Calculated properties

We ran DD-PBE0 on HSE06 geometries on a zinc-for-silicon substitution in 4H-SiC (4H polytype, charge 0, spin 1, on the hexagonal site of Si, about Cs symmetry, nucleus: Si with 4 C at 1.87 to 1.90 Å, 1.87 Å from the atom with the most spin) (remark: the isotropic part lacks core polarization) and found that its isotropic ²⁹Si hyperfine parameter A_iso is 9.67 MHz and its anisotropic part b of the silicon-29 hyperfine interaction (where A∥ = a + 2b) is -0.74 MHz.
When a complex of an iron interstitial defect and substitutional zinc in Si (charge -1, spin 3/2, about C3v symmetry, nucleus: Si with 4 Si at 2.34 to 2.36 Å, 4.8 Å from the atom with the most spin, mean of 3 alike) is calculated with r²SCAN on HSE06 geometries (remark: the isotropic part lacks core polarization), the isotropic ²⁹Si hyperfine parameter A_iso is 1.58 MHz and the anisotropic part b of the silicon-29 hyperfine interaction (where A∥ = a + 2b) is -0.77 MHz.
We ran hybrid DFT (HSE06) on Mg on Si's site next to N on O's site in alpha-quartz SiO2 in P3221 (charge +1, spin 1, about C1 symmetry, nucleus: Si with 3 O at 1.59 to 1.60 Å and 1 N at 1.93 Å, 1.93 Å from the atom with the most spin) (remark: the isotropic part lacks core polarization) and found that its isotropic ²⁹Si hyperfine parameter A_iso is -19.3 MHz and its anisotropic part b of the silicon-29 hyperfine interaction (where A∥ = a + 2b) is -2.74 MHz.
We ran hybrid DFT (HSE06) on C on Si's site next to interstitial H in beta-Si3N4 in P63/m (charge 0, spin 1/2, about Cs symmetry, nucleus: Si with 4 N at 1.73 Å, 4.87 Å from the atom with the most spin, mean of 2 alike) (remark: this charge is never the stable one; the isotropic part lacks core polarization) and found that its isotropic ²⁹Si hyperfine parameter A_iso is -3.13 MHz and its anisotropic part b of the silicon-29 hyperfine interaction (where A∥ = a + 2b) is -0.27 MHz.